First-principles data

[HSE06] ordered Sn0.1875Ge0.4375Si0.375 (Cm, monoclinic), v_Sn^0 center (site 2 of 3), 32-site supercell: density of states within about 0.4 eV of the Fermi level = 0.130 states/eV per atom